Computed values

DFT (r2SCAN) predicts that NaWSi2 in P21/m, monoclinic has a net magnetization of 0.00 Bohr magnetons per atom.
r²SCAN+U predicts that Cu2ZnO3 in I-4m2, tetragonal has a net magnetization of 0.00 Bohr magnetons per atom.
r²SCAN+rVV10 gives (BF3)(PF3) in P21/c, monoclinic a net magnetization of 0.00 Bohr magnetons per atom.
r²SCAN+rVV10 gives Sr6Sn2NF in Fm-3m, cubic a net magnetization of 0.00 Bohr magnetons per atom.
r²SCAN+U+rVV10 gives LiMnVO4 in Pnma, orthorhombic a net magnetization of 0.00 Bohr magnetons per atom.
hybrid DFT (HSE06) gives V2ReO7 in Pa-3, cubic a net magnetization of 0.00 Bohr magnetons per atom.
hybrid DFT (HSE06) predicts that Cs2MnS2 in Ibam, orthorhombic has a net magnetization of 0.00 Bohr magnetons per atom.
DFT (r2SCAN) predicts that Sr2NiGa5Si in Amm2, orthorhombic has a net magnetization of 0.00 Bohr magnetons per atom.
r²SCAN+rVV10 predicts that PtWCl6 in P2/m, monoclinic has a net magnetization of 0.00 Bohr magnetons per atom.
MS2 gives ZrPt3 in R-3m, rhombohedral a net magnetization of 0.00 Bohr magnetons per atom.
r²SCAN+rVV10 gives Bi2B6O9 in C2 a net magnetization of 0.00 Bohr magnetons per atom.
HSEsol gives CsAl(PO4)F in P3, trigonal a net magnetization of 0.00 Bohr magnetons per atom.
DFT (r2SCAN) predicts that Mg2MnWN4 in P21/m, monoclinic has a net magnetization of 0.00 Bohr magnetons per atom.
DFT (r2SCAN) gives InGeO in C2/c, monoclinic a net magnetization of 0.00 Bohr magnetons per atom.
r²SCAN+U gives Co2GaF7 in C2/c a net magnetization of 0.00 Bohr magnetons per atom.
DFT (PBEsol) predicts that FeMo4S8 in P3m1, trigonal has a net magnetization of 0.00 Bohr magnetons per atom.
r²SCAN+rVV10 gives Mo2S5 in P3m1 a net magnetization of 0.00 Bohr magnetons per atom.
r²SCAN+rVV10 gives magnesium tetraborate (MgB4O7) in Pmn21, orthorhombic a net magnetization of 0.00 Bohr magnetons per atom.
DFT (PBEsol) predicts that B20 chromium monogermanide has a net magnetization of 0.36 Bohr magnetons per atom.
DFT (PBEsol) gives TiVAl4 in I41md a net magnetization of 0.00 Bohr magnetons per atom.
r²SCAN+rVV10 gives NaReSiO6 in P2/c, monoclinic a net magnetization of 0.00 Bohr magnetons per atom.
r²SCAN+U predicts that Cu3MgSi4O12 in P21, monoclinic (remark: the magnetic order is undecided) has a net magnetization of 0.00 Bohr magnetons per atom.
r²SCAN+rVV10 gives HfNb2O7 in P21/c a net magnetization of 0.00 Bohr magnetons per atom.
DFT (r2SCAN) predicts that PbMg2O4 in R3m, rhombohedral has a net magnetization of 0.00 Bohr magnetons per atom.
r²SCAN+U predicts that Li2CoO2 in I41/acd has a net magnetization of 0.00 Bohr magnetons per atom.
r²SCAN+rVV10 predicts that YTaF8 in I212121 has a net magnetization of 0.00 Bohr magnetons per atom.
DFT (r2SCAN) predicts that LaAgRuO4 in P-1, triclinic has a net magnetization of 0.00 Bohr magnetons per atom.
r²SCAN+rVV10 gives SrCoSb2S5 in P212121, orthorhombic a net magnetization of 0.00 Bohr magnetons per atom.
r²SCAN+U predicts that FeSbO3 in Cmc21 has a net magnetization of 0.00 Bohr magnetons per atom.
r²SCAN+rVV10 predicts that Cu2NiN2F4 in P2/m, monoclinic (remark: the magnetic order is undecided) has a net magnetization of 0.22 Bohr magnetons per atom.
hybrid DFT (HSE06) predicts that NaCl-type lanthanum phosphide has a net magnetization of 0.00 Bohr magnetons per atom.
r²SCAN+rVV10 gives TiSeF8 in P41, tetragonal a net magnetization of 0.00 Bohr magnetons per atom.